First-principles data

With HSE06, we obtain for a vacant oxygen site adjacent to scandium incorporated on the hafnium sublattice (Va(O)–Sc(Hf)) in ordered Hf0.5Zr0.5O2 (Pc, #7) (polar orthorhombic phase, Hf and Zr in alternate (001) planes, charge 0, spin 1/2, on the O site with 2 Hf and 1 Zr at a mean 2.11 Å, about C1 symmetry, nucleus: Hf with 6 O at 2.02 to 2.22 Å, 3.61 Å from the atom with the most spin) (remark: the isotropic part lacks core polarization) a principal component of A(¹⁷⁷Hf) with the smallest absolute value of 51.3 MHz, a ¹⁷⁷Hf principal hyperfine coupling constant (middle by magnitude) of 53.5 MHz and a ¹⁷⁷Hf principal hyperfine coupling constant (largest in magnitude) of 76.6 MHz. Calculations on an O atom (bonded to 4 In at 2.15 to 2.26 Å) in In-Ga-Zn oxide (amorphous, 10:1:1 metal atomic ratio) (non-defective cell, melt-quench realization 5) with LAK on r2SCAN geometries (remark: such values missed their lab check; a learned potential made the glass) yield a nuclear quadrupole coupling constant C_Q of ¹⁷O of -1.33 MHz. Calculations on an O atom (bonded to 3 In; to 4 In without the defect; 3.67 Å from the defect) at interstitial H (charge -1; as a hydroxyl; nearest metals In at 2.5 Å, In at 2.5 Å, In at 2.6 Å, In at 2.9 Å and In at 2.9 Å) in indium zinc oxide (amorphous, 5 In per 1 Zn) with HSE06 on r2SCAN geometries (remark: such values missed their lab check; a learned potential made the glass; the structure isn't a minimum in HSE06; it may ionize in a larger cell; metals trap two of the electrons, and in HSE06 such forms are almost never as stable as charge +1; includes a lasting rearrangement of the glass) yield a nuclear quadrupole coupling constant C_Q of ¹⁷O of 3.69 MHz. With HSE06, we obtain for silicon incorporated on the hafnium sublattice adjacent to lanthanum incorporated on the hafnium sublattice (Si(Hf)–La(Hf)) in monoclinic HfO2 (charge 0, spin 1/2, about C1 symmetry, nucleus: O with 1 Si at 1.74 Å, 1 Hf at 2.26 Å and 1 La at 2.60 Å, 2.1 Å from the atom with the most spin) (remark: a lower, rearranged state exists) an isotropic ¹⁷O hyperfine constant A_iso of -78.3 MHz, a ¹⁷O dipolar hyperfine coupling T (A∥ = a_iso + 2T) of -68.9 MHz, a ¹⁷O nuclear quadrupole coupling e²Qq/h of 7.26 MHz, an electric field gradient asymmetry parameter of 0.44, a Voronoi atomic spin population ρ of 0.416 electrons and a l = 0 projected spin population in the atom's PAW sphere of 0.012 electrons.